Computed values

r2SCAN meta-GGA predicts that Ga₄Ge₂RhSr (#123) has a real permittivity ε′ at 633 nm of -1.1 and an imaginary part of the dielectric constant at a wavelength of 633 nm of 23.